Computed values

crystal  space group  functional  remark  photon energy at α = 1 × 10⁴ cm⁻¹ [eV]
Cu₃ZnV₄O₁₄  P1, #1  r2SCAN+U with independent particles and r2SCAN+U's gap, where absorption reaches 1 per μm  by direct transitions alone, 0.29 eV above the indirect gap  2.25
Zn₂NiTa₂O₈  C2/c, #15  r2SCAN with independent particles and HSE06's gap, where absorption reaches 1 per μm  by direct transitions alone, 0.45 eV above the indirect gap  5.21